Calculations on the reaction [C2H3O2]* + Hf(NMe2)4 → NMe2* + [C2H3O2]Hf(NMe2)3 (Hf(NMe2)4 = tetrakis(dimethylamido)hafnium) at a full inhibitor layer of acetic acid (bound by AcOH + OH* → C2H3O2* + H2O; 3.4 per nm²) on a-SiO2 slab with 4.1 surface OH per nm² (lateral cell area: 1.45 nm²) with r²SCAN+rVV10 (remark: not checked against measurements; from a constrained structure, not a true saddle; one patch of a glass that a learned potential made; the slab has a lower form) yield a transition-state energy (relative to the separated reactants) of -0.97 eV and an activation barrier (from the adsorbed state) of 0.12 eV.
With r²SCAN+rVV10, we obtain for the reaction Ru(tmm)(CO)3 → Ru(tmm)(CO)2* + CO* (Ru(tmm)(CO)3 = tricarbonyl(trimethylenemethane)ruthenium) at a full inhibitor layer of ethanol (bound by EtOH → C2H5O* + ½ H2; 5.7 per nm²), less one molecule per cell, on clean (0001) surface of ruthenium (lateral cell area: 1.57 nm²) (remark: not checked against measurements; the inhibitors move aside, over an unknown barrier; the top may be a constrained point on the way into the layer) a transition-state energy (relative to the separated reactants) of 0.12 eV and a shift of the transition-state energy by the inhibitor (inhibited less uninhibited surface, each at its best site) of 4.05 eV.
With rev-vdW-DF2//r²SCAN+rVV10, we obtain for the reaction N-H* + MoCl5 → N-MoCl4* + HCl at a full inhibitor layer of 1,2,4-triazole (bound by triazole + NH2* → C2H2N3* + NH3; 3.4 per nm²) on amorphous Si3N4 with surface densities of 4.3 NH2 and 4.3 NH per nm² (lateral cell area: 1.16 nm²) (remark: not checked against measurements; its edge-sharing tetrahedra may be unusually reactive; one patch of a glass that a learned potential made; the slab has a lower form) a transition-state energy (relative to the separated reactants) of 1.56 eV, an activation barrier (from the adsorbed state) of 2.94 eV, a shift of the transition-state energy by the inhibitor (inhibited less uninhibited surface, each at its best site) of 2.39 eV, a reaction energy (from the separated reactants to the adsorbed products) of 0.59 eV and a reaction energy (from the separated reactants to the separated products) of 0.23 eV.